DFT results

crystal; space group; system; theory; remark; result
tetragonal rutile SnO2; -; Tc(Sn) defect, charge 0, spin 3/2, about D2h symmetry, nucleus: O with 3 Sn at 2.06 Å, 4.26 Å from the atom with the most spin, mean of 8 alike; r2SCAN on HSE06 geometries; -; "¹⁷O NQCC 6.40 MHz; local spin population from Voronoi analysis 0.002 electrons"
Al-doped wurtzite Zn0.67Mg0.33O with Al on 4.17% of cation sites and charge-compensating vacancies on 2.08% of cation sites; -; zero stress, single Zn29Mg16Al2O48 SQS, lowest-energy unconstrained switching path found, 48 f.u. reversed; GGA-PBEsol; not checked against measurements; ferroelectric switching barrier 41.1 meV per formula unit
4H-SiC; -; As(Si)–Be(Si) center, 4H polytype, charge 0, spin 1/2, on the hexagonal site of Si and the quasi-cubic site of Si, about C1 symmetry, nucleus: As with 4 C at 1.89 to 1.94 Å, part of the defect, 4.51 Å from the atom with the most spin; HSE; "the isotropic part lacks core polarization; in a test radical the isotropic part was over 25% off the all-electron value"; "A_iso(⁷⁵As) 0.42 MHz; ⁷⁵As dipolar hyperfine coupling A_dip (A∥ = A_iso + 2A_dip) 1.31 MHz"
TaB2; P6/mmm; Na migration by the vacancy mechanism, on Ta's site, paired with a vacancy of Ta; r²SCAN; "this method missed its lab check; the ideal crystal is unstable in this method; a structure wasn't relaxed in its final electronic state"; Q at fixed vacancy concentration 6.66 eV
Ga2SeTe2 quintuple layer of α-In2Se3 type (Te-Ga-Te-Ga-Se from the top); -; relaxed starting from the polar arrangement, bottom metal 4-fold, top metal 6-fold coordinated; r2SCAN+rVV10; "not checked against measurements; rough, as the gap is nearly or fully closed; the polar form is unstable; another form is lower than the polar one"; "thickness t between the top and bottom planes of atoms 6.76 Å; middle anion height relative to the mean metal height, up positive 0.408 Å; 2D sheet polarization normal to the plane (positive toward the top) -5.17 pC/m; V(top vacuum) − V(bottom vacuum) -0.584 V"
a-InGaZnO (In:Ga:Zn = 1:3:2); -; "O atom (bonded to 1 Ga and 3 Zn; 2.73 Å from the defect) at an O vacancy holding two H (charge +2; as one H on metal and a hydroxyl; the missing O was bonded to 1 Ga and 3 Zn; nearest metals Zn at 1.8 Å, Zn at 1.9 Å, Ga at 2.2 Å, Zn at 2.9 Å and Ga at 3.3 Å)"; r²SCAN; "not checked against measurements; a learned potential made the glass; without the cell's charged background, about 0.2 eV higher per unit of positive charge; with the core hole its sign may differ"; "initial-state contribution to the O 1s binding energy shift from the average over O atoms in the defect-free film 0.37 eV; defect-induced initial-state shift in the O 1s binding energy of the same atom 0.01 eV"
step HCOOH* → CHOH* + O* on hfac-precovered Ir(111) (1.9 hfac/nm²); -; 1.61 nm² cell, hfac: hexafluoroacetylacetonate; optB88-vdW//rev-vdW-DF2; the same calculation in rev-vdW-DF2 missed its lab check on clean surfaces' barriers; "forward barrier Ea,fwd, referenced to the adsorbed reactant 1.00 eV; reverse activation energy relative to the separately adsorbed products 0.70 eV"
a bilayer of WSSe (S-W-Se from the bottom) on WSSe (Se-W-S from the bottom) in AbA BcB stacking; -; under a vertical pressure of 1 GPa, sites lettered from the bottom, anions in capitals; rev-vdW-DF2 with spin-orbit coupling; not checked against measurements; "valence-band splitting Δv(K) between the two highest bands 96 meV; difference in mean electrostatic potential at the atomic sites (upper layer minus lower) -88.2 mV"
bare NiSi(010), in the setting Pnma, whose b is the shortest axis; -; Si atom (bonded to 2 C and 2 Cl) of intact adsorbed SiMe2Cl2, coverage 0.89 per nm²; r2SCAN+rVV10; "the thin slab distorts; the surface is metastable, as it has a lower form; at best metastable, as a reacted form is lower"; "min. Si-C bond distance 1.84 Å; longest Si-C bond distance 1.85 Å; min. Si-Cl bond distance 2.06 Å; longest Si-Cl bond distance 2.09 Å; height above the topmost non-hydrogen atom of the adsorbate-free surface 3.7 Å"
near-interface H interstitial at coherently strained Al0.5Ga0.5N on GaN(0001); -; 6.3 Å deep on the Al0.5Ga0.5N side of interface 1 with Ga-polar (0001) GaN, q = +1: 1 Ga + 1 N neighbours, q = -1: 2 Al + 1 Ga neighbours; HSE; "one site in one model; one charge is only metastable; the H stays a proton, with its electrons on the stack's own atoms; this method missed its lab check"; "energy of the +1/0 transition level relative to the valence-band edge of GaN 3.68 eV; CTL (+1/0) depth below the GaN CBM -0.47 eV; energy of the +1/0 transition level relative to the valence-band edge of Al0.5Ga0.5N 3.91 eV; CTL (+1/0) depth below the Al0.5Ga0.5N CBM 0.24 eV"
1T-HfS2; P-3m1; B on S's site; r2SCAN+rVV10; -; "Bader charge of the B atom in charge state +5 1.69 e; Bader charge of the B atom in charge state +3 0.87 e; Bader charge of the B atom in charge state +1 -0.16 e; Bader charge of the B atom in charge state -2 -1.29 e; Bader charge of the B atom in charge state -3 -1.42 e"
Cr-substituted GaN in the layered hexagonal phase, kept flat, with Cr at 4.17% cation-site occupancy; -; fully relaxed, single Ga46Cr2N48 SQS; r²SCAN; not checked against measurements; "unit-cell parameter a 3.312 Å; lattice parameter c 4.711 Å"